Computed values

Compound & Space group & System & Functional & Remark & Result \\
\hline
SrNiGe3 & I4mm & (101)-oriented surface, Ge-terminated, with Ge and Ni beneath & r2SCAN meta-GGA & - & E_vac − EF 4.7 eV \\
La6MoO12 & R-3 & F_O, on the 18f position with (x, y, z) = (0.04, 0.18, 0.89) & r2SCAN with HSE06 band edges & further charges may be stable & number of singly occupied orbitals in the +1 charge state 0.00; number of singly occupied orbitals in the 0 charge state 1 \\
polar orthorhombic hafnium oxide & Pca2_1 & Rh_Hf & r2SCAN with HSE06 band edges & further charges may be stable & E_ZPL (hole capture, initial charge -2) 3.65 eV; reorganization energy for hole capture by the q = -2 defect 1.27 eV; mean phonon energy of the q → q + 1 hole-capture transition with q = -2 50 meV; Huang–Rhys factor S (lower bound, hole capture, q = -2) 25.4; classical barrier for nonradiative hole capture in charge state -2 1.11 eV; luminescence peak if a centre of charge -2 captures a hole radiatively 2.38 eV \\
CuAu-I ordered In0.5Ga0.5As & - & (Zn_Ga–V_Ga) defect complex, ordered arrangement of the alloy atoms & HSE06 hybrid DFT & Zn_Ga–v_Ga(-1) can rearrange into a lower defect; Zn_Ga–v_Ga can rearrange into a lower defect & total magnetic moment in charge state -1 1 μ_B \\